First-principles data

## rhombohedral Zn2Ga2O5 (#160)
r2SCAN results
volume: 10.9 Å³/atom

## cubic Ti4Cu8Zn3Al (#221)
r2SCAN results
net moment: 0.00 μB/atom